Computed values

Task: estimate the r2SCAN result for BiIn4Sb3Sn4 [P3m1].
Answer: density of states within about 0.4 eV of the Fermi level 0.382 states/eV per atom

Q: What does rSCAN give for SnTe2 [Fd-3m]?
A: The density of states within about 0.4 eV of the Fermi level is 0.574 states/eV per atom.

Q: What does mBEEF give for MoTe8TiW2 [P3m1] ([1-100] axis strained uniaxially by -0.8%)?
A: The density of states within about 0.4 eV of the Fermi level is 0.269 states/eV per atom.

Q: What does rev-vdW-DF2 give for AlAsGa2N2 [P6_3mc]?
A: The density of states within about 0.4 eV of the Fermi level is 0.181 states/eV per atom.

Task: estimate the EV93 result for Cd3N2 [C2/m].
Answer: density of states within about 0.4 eV of the Fermi level 0.089 states/eV per atom

Q: What does MVS give for La2Y4Li5Ag [I4/mmm]?
A: The density of states within about 0.4 eV of the Fermi level is 1.023 states/eV per atom.

Task: estimate the LDA result for Mo2S8SnZr [P2/m].
Answer: density of states within about 0.4 eV of the Fermi level 0.491 states/eV per atom

Q: What does v2-sregTM give for HfTiTe4 [Imma]?
A: The density of states within about 0.4 eV of the Fermi level is 0.381 states/eV per atom.